Simulation summary

crystal, case, functional, remark, result
amorphous oxide of In and Zn in the atomic ratio 1:3, "O atom (bonded to 1 In and 3 Zn; 2.72 Å from the defect) at interstitial H (charge -1; as a hydroxyl; nearest metals Zn at 2.4 Å, Zn at 2.5 Å, Zn at 2.6 Å, Zn at 2.6 Å and Zn at 2.7 Å)", DFT-r2SCAN, "not checked against measurements; a learned potential made the glass; it may ionize in a larger cell; metals trap two of the electrons, and in HSE06 such forms are almost never as stable as charge +1; without the cell's charged background, about 0.2 eV higher per unit of positive charge; with the core hole its sign may differ", "initial-state O 1s core-level shift (CLS) from the mean O binding energy in the defect-free film 0.24 eV; O 1s binding energy shift without final-state effects, relative to the same atom in the absence of the defect -0.06 eV"
low-density a-InGaZnO4 (ρ = 4.75 g/cm³), "O atom (bonded to 4 In; 3.87 Å from the defect) at interstitial H (charge +1; as a hydroxyl; nearest metals In at 2.6 Å, In at 2.6 Å, In at 3.0 Å, Ga at 3.0 Å and Zn at 3.3 Å)", DFT-r2SCAN, "not checked against measurements; a learned potential made the glass; without the cell's charged background, about 0.2 eV higher per unit of positive charge; with the core hole its sign may differ", "initial-state O 1s core-level shift (CLS) from the mean O binding energy in the defect-free film 0.22 eV; O 1s binding energy shift without final-state effects, relative to the same atom in the absence of the defect 0.03 eV"
"In-Ga-Zn oxide (amorphous, 5:1:3 metal atomic ratio)", "O atom (bonded to 4 In; 3.89 Å from the defect) at an O vacancy holding one H (charge +1; as H on metal; the missing O was bonded to 3 In and 1 Zn; nearest metals In at 2.0 Å, In at 2.2 Å, Zn at 2.2 Å, In at 2.7 Å and In at 3.5 Å)", DFT-r2SCAN, "not checked against measurements; a learned potential made the glass; without the cell's charged background, about 0.2 eV higher per unit of positive charge; with the core hole its sign may differ", "initial-state O 1s core-level shift (CLS) from the mean O binding energy in the defect-free film 0.54 eV; O 1s binding energy shift without final-state effects, relative to the same atom in the absence of the defect 0.03 eV"
"In-Ga-Zn oxide (amorphous, 3:1:2 metal atomic ratio)", "O atom (neighbours Ga at 1.89 Å (which has 4 O), Zn at 2.00 Å (3 O), In at 2.20 Å (6 O), In at 2.41 Å (6 O); 2.61 Å from the defect) at an O vacancy holding one H (charge +1; as H on metal; the missing O was bonded to 3 In and 1 Zn; nearest metals Zn at 1.7 Å, In at 2.2 Å, In at 2.5 Å, In at 2.6 Å and In at 3.4 Å)", DFT-r2SCAN, "not checked against measurements; a learned potential made the glass; includes a lasting rearrangement of the glass; without the cell's charged background, about 0.2 eV higher per unit of positive charge; with the core hole its sign may differ", "initial-state O 1s core-level shift (CLS) from the mean O binding energy in the defect-free film 0.39 eV; O 1s binding energy shift without final-state effects, relative to the same atom in the absence of the defect 0.41 eV"
"In-Ga-Zn oxide (amorphous, 1:3:2 metal atomic ratio)", "O atom (bonded to 1 In and 2 Ga; 2.78 Å from the defect) at interstitial H (charge -1; as H on metal; nearest metals Zn at 1.9 Å, In at 1.9 Å, Ga at 2.6 Å, In at 2.8 Å and Zn at 2.8 Å)", DFT-r2SCAN, "not checked against measurements; a learned potential made the glass; usually not the lowest form at this charge; includes a lasting rearrangement of the glass; without the cell's charged background, about 0.2 eV higher per unit of positive charge; with the core hole its sign may differ", "initial-state O 1s core-level shift (CLS) from the mean O binding energy in the defect-free film -0.78 eV; O 1s binding energy shift without final-state effects, relative to the same atom in the absence of the defect -0.04 eV"
amorphous oxide of In and Ga in the atomic ratio 1:2, "O atom (neighbours Ga at 1.97 Å (which has 5 O), In at 2.15 Å (5 O), Ga at 2.15 Å (6 O), In at 2.28 Å (6 O)), defect-free, melt-quenched sample 1", DFT-r2SCAN, not checked against measurements; a learned potential made the glass, initial-state O 1s core-level shift (CLS) from the mean O binding energy in the defect-free film 0.12 eV
"In-Ga-Zn oxide (amorphous, 4:1:1 metal atomic ratio)", "O atom (bonded to 3 In; 1.62 Å from the defect) at an O vacancy holding two H (charge +2; as one H on metal and a hydroxyl; the missing O was bonded to 3 In and 1 Zn; nearest metals Zn at 1.9 Å, In at 2.1 Å, In at 2.2 Å, In at 2.4 Å and In at 3.6 Å)", DFT-r2SCAN, "not checked against measurements; a learned potential made the glass; without the cell's charged background, about 0.2 eV higher per unit of positive charge; with the core hole its sign may differ", "initial-state O 1s core-level shift (CLS) from the mean O binding energy in the defect-free film -0.36 eV; O 1s binding energy shift without final-state effects, relative to the same atom in the absence of the defect 0.42 eV"
amorphous oxide of Ga and Zn in the atomic ratio 1:1, "O atom (bonded to 2 Ga and 2 Zn; 3.24 Å from the defect) at an O vacancy holding one H (charge -1; as H on metal; the missing O was bonded to 2 Ga and 1 Zn; nearest metals Ga at 1.9 Å, Zn at 1.9 Å, Ga at 2.4 Å, Zn at 3.2 Å and Ga at 3.3 Å)", DFT-r2SCAN, "not checked against measurements; a learned potential made the glass; metals trap two of the electrons, and in HSE06 such forms are almost never as stable as charge +1; without the cell's charged background, about 0.2 eV higher per unit of positive charge; with the core hole its sign may differ", "initial-state O 1s core-level shift (CLS) from the mean O binding energy in the defect-free film 0.73 eV; O 1s binding energy shift without final-state effects, relative to the same atom in the absence of the defect -0.08 eV"
"In-Ga-Zn oxide (amorphous, 2:1:3 metal atomic ratio)", "O atom (of a hydroxyl; neighbours Zn at 2.16 Å (which has 6 O), In at 2.19 Å (5 O), Zn at 2.28 Å (5 O); H at 0.974 Å; 0.97 Å from the defect) at interstitial H (charge -1; as a hydroxyl; nearest metals Zn at 2.5 Å, Zn at 2.5 Å, Zn at 2.6 Å, In at 2.7 Å and In at 2.7 Å)", DFT-r2SCAN, "not checked against measurements; a learned potential made the glass; metals trap two of the electrons, and in HSE06 such forms are almost never as stable as charge +1; includes a lasting rearrangement of the glass; without the cell's charged background, about 0.2 eV higher per unit of positive charge; with the core hole its sign may differ", "initial-state O 1s core-level shift (CLS) from the mean O binding energy in the defect-free film 0.20 eV; O 1s binding energy shift without final-state effects, relative to the same atom in the absence of the defect 0.56 eV"
"In-Ga-Zn oxide (amorphous, 3:1:1 metal atomic ratio)", "O atom (bonded to 2 In, 1 Ga and 1 Zn; 3.48 Å from the defect) at interstitial H (charge +1; as a hydroxyl; nearest metals Zn at 2.5 Å, In at 2.7 Å, Zn at 2.7 Å, In at 2.8 Å and Zn at 2.8 Å)", DFT-r2SCAN, "not checked against measurements; a learned potential made the glass; without the cell's charged background, about 0.2 eV higher per unit of positive charge; with the core hole its sign may differ", "initial-state O 1s core-level shift (CLS) from the mean O binding energy in the defect-free film 0.72 eV; O 1s binding energy shift without final-state effects, relative to the same atom in the absence of the defect 0.20 eV"
"In-Ga-Zn oxide (amorphous, 2:2:1 metal atomic ratio)", "O atom (bonded to 1 In, 1 Ga and 1 Zn; 2.97 Å from the defect) at interstitial H (charge -1; as H on metal; nearest metals Zn at 1.6 Å, In at 1.9 Å, In at 3.0 Å, Zn at 3.3 Å and Zn at 3.3 Å)", DFT-r2SCAN, "not checked against measurements; a learned potential made the glass; usually not the lowest form at this charge; includes a lasting rearrangement of the glass; without the cell's charged background, about 0.2 eV higher per unit of positive charge; with the core hole its sign may differ", "initial-state O 1s core-level shift (CLS) from the mean O binding energy in the defect-free film -0.35 eV; O 1s binding energy shift without final-state effects, relative to the same atom in the absence of the defect -0.01 eV"
amorphous In-Ga-Zn oxide (In:Ga:Zn = 3:2:1), "O atom (bonded to 2 In and 2 Ga; 3.37 Å from the defect) at interstitial H (charge +1; as a hydroxyl; nearest metals Ga at 2.4 Å, In at 2.6 Å, In at 2.9 Å, In at 2.9 Å and In at 3.1 Å)", DFT-r2SCAN, "not checked against measurements; a learned potential made the glass; includes a lasting rearrangement of the glass; without the cell's charged background, about 0.2 eV higher per unit of positive charge; with the core hole its sign may differ", "initial-state O 1s core-level shift (CLS) from the mean O binding energy in the defect-free film 0.56 eV; O 1s binding energy shift without final-state effects, relative to the same atom in the absence of the defect 0.09 eV"
amorphous oxide of In and Ga in the atomic ratio 1:1, "O atom (bonded to 3 In and 1 Ga; 3.34 Å from the defect) at interstitial H (charge +1; as a hydroxyl; nearest metals Ga at 2.5 Å, Ga at 2.6 Å, In at 2.7 Å, In at 3.0 Å and In at 3.0 Å)", DFT-r2SCAN, "not checked against measurements; a learned potential made the glass; without the cell's charged background, about 0.2 eV higher per unit of positive charge; with the core hole its sign may differ", "initial-state O 1s core-level shift (CLS) from the mean O binding energy in the defect-free film 0.01 eV; O 1s binding energy shift without final-state effects, relative to the same atom in the absence of the defect 0.01 eV"
amorphous In-Ga-Zn oxide (In:Ga:Zn = 1:1:2), "O atom (bonded to 1 In, 2 Ga and 1 Zn; to 1 In and 2 Ga without the defect; 3.40 Å from the defect) at an O vacancy holding one H (charge -1; as H on metal; the missing O was bonded to 1 In, 1 Ga and 2 Zn; nearest metals Zn at 2.1 Å, In at 2.3 Å, Zn at 2.3 Å, Ga at 2.5 Å and Ga at 3.4 Å)", DFT-r2SCAN, "not checked against measurements; a learned potential made the glass; metals trap two of the electrons, and in HSE06 such forms are almost never as stable as charge +1; includes a lasting rearrangement of the glass; without the cell's charged background, about 0.2 eV higher per unit of positive charge; with the core hole its sign may differ", "initial-state O 1s core-level shift (CLS) from the mean O binding energy in the defect-free film 1.19 eV; O 1s binding energy shift without final-state effects, relative to the same atom in the absence of the defect 0.42 eV"
amorphous oxide of Ga and Zn in the atomic ratio 1:5, "O atom (bonded to 4 Zn; 3.20 Å from the defect) at interstitial H (charge -1; as H on metal; nearest metals Zn at 1.6 Å, Zn at 1.7 Å, Zn at 2.2 Å, Zn at 2.8 Å and Zn at 3.2 Å)", DFT-r2SCAN, "not checked against measurements; a learned potential made the glass; usually not the lowest form at this charge; includes a lasting rearrangement of the glass; without the cell's charged background, about 0.2 eV higher per unit of positive charge; with the core hole its sign may differ", "initial-state O 1s core-level shift (CLS) from the mean O binding energy in the defect-free film -0.19 eV; O 1s binding energy shift without final-state effects, relative to the same atom in the absence of the defect 0.17 eV"
"In-Ga-Zn oxide (amorphous, 1:3:6 metal atomic ratio)", "O atom (bonded to 2 In, 1 Ga and 1 Zn; 3.16 Å from the defect) at an O vacancy holding one H (charge -1; as H on metal; the missing O was bonded to 1 In, 2 Ga and 1 Zn; nearest metals Ga at 1.7 Å, Ga at 1.7 Å, Zn at 1.9 Å, In at 2.6 Å and Ga at 3.2 Å)", DFT-r2SCAN, "not checked against measurements; a learned potential made the glass; metals trap two of the electrons, and in HSE06 such forms are almost never as stable as charge +1; without the cell's charged background, about 0.2 eV higher per unit of positive charge; with the core hole its sign may differ", "initial-state O 1s core-level shift (CLS) from the mean O binding energy in the defect-free film 0.68 eV; O 1s binding energy shift without final-state effects, relative to the same atom in the absence of the defect 0.02 eV"